{"formula": "an O vacancy with added H near the interface of amorphous Al2O3 on bixbyite In2O3(001)", "case": "0.1 Å into the amorphous Al2O3 from interface 1", "xc": "HSE06", "remark": "one site in one model; shallow levels aren't counted; the passivant doesn't stay bonded at the defect", "charge state of lowest formation energy with EF at the VBM of In2O3 in the bixbyite structure [e]": 3, "lowest-energy charge state when the Fermi level lies at the conduction band edge of bixbyite In2O3 [e]": 1}